First-principles data

compound  space group  system  theory  remark  result
MgPt2Ni  I4/mmm  (100) surface, 7.8 Å film  PBEsol  doubtful  spin polarization near the Fermi level -40.44 %
Ba₃FeSb₂O₆  #164  (101̄0) surface, 15.0 Å slab  r2SCAN  not the ground state; doubtful  spin polarization near the Fermi level -42.56 %
Mg₇TiH₁₆  #225  -  PBEsol  doubtful  spin polarization near the Fermi level 16.94 %
NiCu3  P4/mmm  (110) surface, 3.5 Å film  LDA  -  spin polarization near the Fermi level -47.65 %; largest single-site spin moment (m_max) 0.298 μB